{"compound": "amorphous InGaZnO4 cooled from the melt at 270 K/ps", "system": "12 non-hydroxyl O atoms (those within 4 Å of the defect) at interstitial H (charge +1; as a hydroxyl; nearest metals Zn at 2.3 Å, Zn at 2.4 Å, Ga at 2.5 Å, Ga at 2.8 Å and In at 3.2 Å)", "method": "DFT-r2SCAN", "remark": "not checked against measurements; a learned potential made the glass; without the cell's charged background, about 0.2 eV higher per unit of positive charge", "average defect-induced change in the initial-state O 1s binding energy of the same atoms [eV]": 0.26}
{"compound": "zincblende GaP", "space_group": "#216", "system": "gallium-site sodium", "method": "DFT-r2SCAN", "remark": "the spin is unsure", "N_unpaired (q = 0)": 2, "N_unpaired (q = -1)": 1, "N_unpaired (q = -2)": 0.0, "Na site-projected magnetic moment inside the PAW augmentation sphere, defect charge 0 [Bohr magnetons]": 0.02}
{"compound": "bare wurtzite ZnO(10-10)", "system": "ordered monolayer of the phosphonic acid C12H27O3P (R-PO(OH)2 → RPO3H* + H*, R = dodecyl, H* on a surface anion), packing density 3.98 molecules/nm², 2 per supercell", "method": "rev-vdW-DF2", "remark": "this kind of calculation missed its lab check; a proton has passed between the heads, so the equation gives their average form", "height of the monolayer's topmost atom above that of the uncoated surface, excluding hydrogen atoms [Å]": 14.0}
{"compound": "Co substituting for Ni at the Σ5 (310)[001] symmetric tilt grain boundary in CsCl-type NiAl", "system": "3.86 solute atoms per nm²", "method": "PBEsol + Landauer transport", "remark": "the same calculation in r2SCAN missed its lab check on pure metals' clean boundaries; the solute hardly binds there; the solute's site lies off the boundary plane; what a magnetic solute adds depends strongly on the functional; the functionals differ on the solute's moment; may not be converged; its magnetic state is unsure", "impurity-induced excess boundary resistance (resistance × area) [fΩ m²]": 0.126, "RA [fΩ m²]": 0.682, "average electron reflection coefficient [%]": 40.7, "area-normalized Landauer conductance [×10¹⁵ S/m²]": 0.5966}
{"compound": "bare monoclinic HfO2(-111)", "system": "ordered monolayer of the phosphonic acid C18H39O3P (R-PO(OH)2 → RPO3H* + H*, R = octadecyl, H* on a surface anion)", "method": "r2SCAN+rVV10 on rev-vdW-DF2 geometries", "remark": "this kind of calculation missed its lab check; at one density or more, a proton has passed between the heads, so the equation gives their average form; at one density or more, protons moved, so the layer isn't quite the equation's product", "grafting density that minimizes the energy per molecule (candidates 2.29 and 4.58) [molecules/nm²]": 2.29}
{"compound": "interstitial H in a stack of amorphous Al2O3 between Ru(0001) electrodes", "system": "9.0 Å from the electrode's outer plane at interface 2, in the amorphous Al2O3, 10.5×10¹³ per cm²", "method": "LAK", "remark": "one site in one model", "number of electrons the electrode gains from the defect, from Bader analysis": 0.80, "Bader partial charge of H [e]": 0.63}
{"compound": "c-BN", "system": "nitrogen-site carbon, lowest-energy configuration for each charge state", "method": "DFT-HSE06", "remark": "not checked against measurements", "relaxation volume in charge state 0 [Å^3]": 2.2, "slope of the defect formation energy versus biaxial strain in the (001) plane (tensile positive) for charge state 0 [meV/%]": -85, "dE_f/dε for uniaxial stress ∥ [110] (ε > 0 in tension, q = 0, min. over orientations) [meV/%]": -55, "strain derivative of the defect formation energy for uniaxial stress along [110] (tensile strain positive), charge state 0, maximum over defect orientations [meV/%]": -31}
{"compound": "calcium–cadmium neutral-atom pair in isolation", "system": "lowest potential curve found, separated-atom asymptote set to zero", "method": "scalar-relativistic CCSD(T)", "remark": "not checked against measurements", "V(r = 0.3 Å) [eV]": 6615.2, "V(r = 0.35 Å) [eV]": 4453.3, "V(r = 0.4 Å) [eV]": 3124.2, "V(r = 0.45 Å) [eV]": 2264.9, "V(r = 0.5 Å) [eV]": 1685.8, "V(r = 0.6 Å) [eV]": 984.6}
{"compound": "reactant complex of the gas-phase reaction Hf(CH3O)(MeCp)2(CH3) + SiH3OH → Hf(OSiH3)(MeCp)2(CH3) + CH3OH", "system": "singlet; second reactant: a molecular model of a lone silanol, in its smallest model; surface modeled: silica", "method": "r2SCAN-D4//ωB97X-D3(BJ)", "remark": "not checked against measurements", "enthalpy relative to the separated reactants at 298 K [kJ mol⁻¹]": -37.1}
{"compound": "initially bare Al(110), after adsorbing 8.9 Br per nm²", "system": "0.90 nm² cell", "method": "r2SCAN+rVV10", "remark": "a rebuilt layer, which a real surface needn't reach", "mean net atomic charge (Bader) of added Br with 1 Al neighbours [e]": -0.77, "d(Br-Al), mean for added Br bonded to 1 Al [Å]": 2.270}
{"compound": "monolayer PtSe2 on a polar monolayer of CuInP2Se6", "system": "√3×√3 on 1×1 cells, rotated by 30°, the polar layer strained to fit, the polar layer's dipole towards PtSe2, which lies on its side with the Cu", "method": "optB86b-vdW", "remark": "not checked against measurements", "VB offset (positive when the PtSe2 edge lies above the polar layer's) [eV]": 0.001, "vacuum-aligned VBM of PtSe2 (vacuum taken below the polar layer) [eV]": -5.835, "CB offset of PtSe2 measured from the polar layer's CB edge [eV]": 0.190, "energy of the PtSe2 conduction band bottom minus the vacuum energy under the polar layer [eV]": -4.566}
{"compound": "otherwise H-passivated Si(110) surface", "system": "reaction SiHCl3(g) → SiHCl2* + Cl* (dissociative adsorption) at two bonded surface atoms (bare Ge and bare Ge), in-plane supercell area 1.25 nm²", "method": "HSE06-D3(BJ)//r2SCAN+rVV10 with a CCSD(T) cluster correction", "remark": "not checked against measurements", "ΔE_ads before reaction (negative if bound) [eV]": -0.44, "product energy referenced to the separated reactants [eV]": -1.77}
{"compound": "gas-phase reaction WO2F2 → WO2F + F", "method": "ωB97M(2)//PBE0-D3(BJ)", "enthalpy of bond dissociation at 298 K [kJ mol⁻¹]": 579.2}
{"compound": "NH-functionalized TiN(111) with all sites of the next N plane taken by NH", "system": "reaction N-H* + RuO4 → N-RuO3(OH)*, in-plane cell area 0.93 nm²", "method": "r2SCAN+rVV10", "remark": "not checked against measurements; a structure isn't fully relaxed; other bonds change too", "reaction energy from the separated reactants to the adsorbed products, with the surface annealed [eV]": -3.16}
{"compound": "cleavage of the Sn-O bond in Sn(OH)3-OSi(OH)3 (a model cluster for Sn silicate) by aqueous H3PO4", "system": "3 additional explicit H₂O, etchant at 1 mol L⁻¹, path starting with binding of the new group at the metal center", "method": "ωB97M-V/SMD//B3LYP-D4", "remark": "this method missed its lab check; the change with temperature is unreliable; the vibrations don't confirm a saddle; the metal has fewer neighbors than in many solids, so may react far more easily than its film; the metal may hold too few waters; ωB97M-V's barriers on metals are below measured ones; forms with a further bridge, which can be much lower, were left out", "largest free energy barrier at 80 °C measured from the reactants or any preceding minimum [kJ mol⁻¹]": 50.0, "log10 of the Eyring rate constant per bond (s⁻¹) at 80 °C and 1 M etchant": 5.5, "largest free energy barrier at 160 °C measured from the reactants or any preceding minimum [kJ mol⁻¹]": 49.4, "log10 of the Eyring rate constant per bond (s⁻¹) at 160 °C and 1 M etchant": 7.0}
{"compound": "anatase cell of 24 TiO2 units in which lanthanum replaces 2 of the titanium atoms and 1 oxygen atom is missing", "system": "most stable arrangement identified, unstressed, Pmm2 (No. 25), ideal anatase frame with a ≤ b", "method": "DFT (LDA)", "remark": "not checked against measurements; the anatase cell is partly reconstructed; an anion lies between two sites, so this means little; the cell is polar, so this may be a frozen ferroelectric's response; includes local shifts around the defects", "polarization P from ionic displacements and formal charges [μC/cm2]": 25.4}
{"compound": "(10-10) face of AlN whose topmost Al atoms each carry one NH2 and whose topmost N atoms each carry one H", "system": "band of the bend of NH bonded to Al and Hf (the lower in wavenumber of 2 such; one mode per cell) at the reacting site after the step N-H* + HfCl4 → N-HfCl3* + HCl, 0.9 nm² per periodic cell", "method": "DFT-PBEsol", "remark": "not checked against measurements; the product may have lower forms; rough, from few k-points", "integrated IR absorption intensity per cell, summed over both in-plane polarisations [km/mol]": 85}
{"compound": "aqueous conversion of [FeF3(OH)(H2O)2]⁻ (distorted octahedral, sextet) to [FeF3(OH)]⁻ (tetrahedral, sextet)", "system": "balanced with H2O(l)", "method": "ωB97M-V/SMD//B3LYP-D4 with no outer waters", "remark": "not checked against measurements", "ΔG⦵ at 25 °C [kJ mol⁻¹]": -17.3}
{"compound": "gaseous Hacac⁻", "system": "doublet, anion of: acetylacetone (enol)", "method": "ωB97X-D3(BJ)", "remark": "more diffuse functions might bind the anion more; the ion is at best metastable", "minimum bond length d_min(C–H) [Å]": 1.096, "largest bond distance r(C–H) [Å]": 1.110, "shortest distance between two bonded carbon atoms [Å]": 1.405, "greatest internuclear distance between two C atoms bonded to each other [Å]": 1.516, "minimum bond length d_min(C–O) [Å]": 1.309, "largest bond distance r(C–O) [Å]": 1.377}
{"compound": "I_Ru in RuAl(100) (Al-terminated, site depth 1.3 Å)", "method": "rev-vdW-DF2", "remark": "metastable, as the impurity lies over 1 eV lower away from the site", "Δz of I from the topmost clean-surface atoms (positive outward) [Å]": -1.39, "I displacement from the ideal lattice site [Å]": 0.13, "nearest-neighbor I–Ru distance [Å]": 2.77, "nearest-neighbor I–Al distance [Å]": 2.78, "q_Bader(I) [e]": -0.68, "maximum host-atom displacement Δr_max [Å]": 0.40}
{"compound": "bare Co(0001) surface", "system": "reaction Hf(NMe2)4 → C8H23HfN4* + H* (by C-H scission; Hf(NMe2)4 = tetrakis(dimethylamido)hafnium) at a full inhibitor layer of 3-hexyne (bound by hexyne → C6H9* + ½ H2; 3.4 per nm²), 1.47 nm² slab cell, gas phase at 10 Pa", "method": "transition-state theory on rev-vdW-DF2//r2SCAN+rVV10", "remark": "not checked against measurements; a higher saddle may lie on the way; a product has no bond to the surface, and might desorb; assumes that the H is carried off; with estimated vibrations", "log10(net TOF / s⁻¹) at 150 °C, without competing reactions": -25.3, "log10(net TOF / s⁻¹) at 250 °C, without competing reactions": -21.5, "log10(net TOF / s⁻¹) at 350 °C, without competing reactions": -18.9}
{"compound": "intrinsic stacking fault lying in the (111) plane of random substitutional fcc Al0.917Si0.083", "system": "solute atoms not allowed to segregate", "method": "DFT-r2SCAN", "remark": "rough", "normal displacement across the fault (positive for expansion) [Å]": 0.10}
{"compound": "copper–arsenic neutral-atom pair in isolation", "system": "lowest state found, impact parameter b = 0, vs. E_cm", "method": "scalar-relativistic PBE0", "remark": "not checked against measurements", "turning-point distance for a collision energy of 1 eV [Å]": 1.708, "turning-point distance for a collision energy of 3 eV [Å]": 1.619, "turning-point distance for a collision energy of 10 eV [Å]": 1.447, "turning-point distance for a collision energy of 30 eV [Å]": 1.239, "turning-point distance for a collision energy of 100 eV [Å]": 0.997, "turning-point distance for a collision energy of 300 eV [Å]": 0.791}
{"compound": "H2(ads) → 2 H(ads) on Rh(111) with 7.9 preadsorbed O atoms per nm²", "system": "slab cell with a surface area of 1.01 nm²", "method": "rev-vdW-DF2", "remark": "this method missed its lab check on clean surfaces' barriers; the layer rearranges into a higher form than its reference, and a lower one may exist; the search may have missed a lower arrangement of the layer; getting through the layer probably has a higher barrier; it binds differently on the clean surface", "change in transition-state energy from the clean surface, with both energies relative to the gas [eV]": 0.61}